DFT results

Cd1 Mn1 Sm4 [F$\bar{4}$3m] by PBE → E$_{form}$ 0.0 eV atom⁻¹
Ir1 Ru2 [P$\bar{3}$m1] by LAK (remark: doubtful: it includes the strain energy of another functional's geometry) → E$_{form}$ 0.0 eV atom⁻¹
Pb2HfSnO6 [Amm2] by PBEsol → E$_{form}$ -2.1 eV atom⁻¹
Nb1 Si4 W1 [C2/m] by PBE → E$_{form}$ -0.4 eV atom⁻¹